Computed values

Ge5Si3 (Cm), -3% uniaxial strain along [010] / DFT-PBE / atomic volume 22.0 Å^3/atom
HfTi3O8 (C222) / GFN1-xTB (tight binding) / atomic volume 10.7 Å^3/atom